First-principles data

[hybrid DFT (HSE06)] zinc-blende GaP (F-43m), Si on Ga's site next to Te on P's site, charge +1, spin 1/2, about C3v symmetry, nucleus: P with 4 Ga at 2.36 Å, 5.52 Å from the atom with the most spin, mean of 3 alike (remark: this charge is never the stable one; the isotropic part lacks core polarization): principal ³¹P hyperfine value (smallest in size) = 40.6 MHz, principal ³¹P hyperfine value (middle in size) = 40.8 MHz, principal ³¹P hyperfine value (largest in size) = 50.5 MHz
[hybrid DFT (HSE06)] cubic indium phosphide (F4̄3m), oxygen incorporated on the phosphorus sublattice complexed with oxygen incorporated on the phosphorus sublattice (OP–OP), charge +1, spin 1/2, about Cs symmetry, nucleus: P with 4 In at 2.56 to 2.63 Å, 4.46 Å from the atom with the most spin, mean of 2 alike (remark: this charge is never the stable one; the isotropic part lacks core polarization): principal ³¹P hyperfine value (smallest in size) = 30.3 MHz, principal ³¹P hyperfine value (middle in size) = 30.5 MHz, principal ³¹P hyperfine value (largest in size) = 46.3 MHz